First-principles data

compound	theory	remark	result
a-SiAlON (28.8 at.% Si, 13 at.% Al, 20.4 at.% O and 37.8 at.% N)	r2SCAN+rVV10	a learned potential made the glass	c$_v$ (harmonic, 100 K) 0.186 J/g·K; c$_v$ (harmonic, 150 K) 0.343 J/g·K; c$_v$ (harmonic, 200 K) 0.488 J/g·K; c$_v$ (harmonic, 250 K) 0.613 J/g·K; c$_v$ (harmonic, 300 K) 0.717 J/g·K; c$_v$ (harmonic, 400 K) 0.872 J/g·K
amorphous lanthanum strontium zirconium oxide (La$_{0.4}$Sr$_{0.36}$Zr$_{0.24}$O$_{1.44}$)	r2SCAN+rVV10	a learned potential made the glass	c$_v$ (harmonic, 500 K) 0.430 J/g·K; c$_v$ (harmonic, 600 K) 0.439 J/g·K